Task: estimate the GGA-PBEsol result for Ti (P6/mmm) (remark: without LO-TO splitting).
Answer: highest-frequency Γ mode without LO–TO splitting 225 cm⁻¹